First-principles data

Bi2MnBr8 (space group C2/m)
functional: r2SCAN+U+rVV10
field gradient Vzz (Bi): 13.9 ×10²¹ V/m²
field gradient's asymmetry (Bi): 0.72
quadrupole coupling size (Bi): 142 MHz
highest NQR line (Bi): 22.6 MHz
field gradient Vzz (Mn): 1.43 ×10²¹ V/m²
field gradient's asymmetry (Mn): 0.46

HfVCo (space group Amm2, no. 38)
functional: r2SCAN
states at the Fermi level: 0.71 per eV per atom

Mn₇(HPO₄)₄(PO₄)₂ (space group P1̄, no. 2)
functional: r2SCAN+U
magnetic moment: 0.12 μB/atom

Co4AlGe3 (space group R3)
functional: r2SCAN
states at the Fermi level per eV per atom of its element (Co 3d): 0.22
states at the Fermi level per eV per atom of its element (Al 3p): 0.11
states at the Fermi level per eV per atom of its element (Ge 4s): 0.034
states at the Fermi level per eV per atom of its element (Ge 4p): 0.14

Rb₂U₃O₈(TeO₃)₂ (space group P1̄, no. 2)
functional: r2SCAN
calculated least direct gap: 2.25 eV
calculated band gap with spin-orbit coupling: 1.89 eV

Ca₃RhAg (space group Fmmm, no. 69)
functional: r2SCAN
absorption of a small sphere in water (400 to 700 nm): 33 μm²/μm³
absorption of a small sphere in water (700 to 1350 nm): 6.6 μm²/μm³

K₄Ce₃AcSe₈ (space group R3̄m, no. 166)
functional: r2SCAN+rVV10
other spins edge below the valence band top: 0.02 eV
other spins edge above the conduction band bottom: 0.05 eV

AgInSn2Se6 (space group C2/c)
functional: r2SCAN+rVV10
calculated band gap: 0.68 eV